Computed values

formula  space group  system  functional  remark  calculated E<sub>g</sub> [eV]
orthorhombic BeSe<sub>2</sub>  No. 58  -  PBEsol+D3(BJ)  -  0.3
tetragonal HgPt<sub>3</sub>Mg<sub>4</sub>  No. 123  -  HSE06  -  0.0
tetragonal Ga<sub>7</sub>N<sub>2</sub>P<sub>5</sub>  No. 119  -  SG4  -  0.4
tetragonal SnNbTiHf  No. 99  -1.6% biaxial strain in the (001) plane  HSE06  -  0.0
Ta2Se8ICl  P1  on the lattice of Ta2Te8ICl  mTASK  doubtful: so small a gap may close between the k-points  0.0
Zr3O  R-3c  +3% biaxial strain in the (11-20) plane  vdW-DF2  -  0.0
trigonal MnYCsCl<sub>6</sub>  No. 162  -  HSE06  -  2.6
Mn14CrCo  P4/mmm  at 8 GPa  PBEsol  -  0.0
TiSeO  P31  -  PBEsol+DMFT  -  1.7
monoclinic Ge<sub>7</sub>Se<sub>6</sub>Te  No. 12  -  r²SCAN  doubtful: the gap is so narrow that the bands may be crossed or inverted  0.1
ordered Pb3MgTe0.5S0.5Se3  I4mm  -  HSE06  -  0.6
trigonal Hg<sub>4</sub>PbS<sub>5</sub>  No. 156  -  r²SCAN  doubtful: the gap is so narrow that the bands may be crossed or inverted  0.1
monoclinic C<sub>6</sub>Br<sub>3</sub>F<sub>3</sub>  No. 15  -  rev-vdW-DF2  -  2.7
triclinic C<sub>16</sub>H<sub>8</sub>F<sub>6</sub>O<sub>6</sub>S<sub>2</sub>  No. 2  -  mTASK  -  2.6
tetragonal GaFe<sub>4</sub>Ti<sub>3</sub>  No. 123  +4.5% biaxial strain in the (001) plane  AM05  -  0.0
Ca6As3P  Cm  on the lattice of Sr6As3P  LDA  -  0.7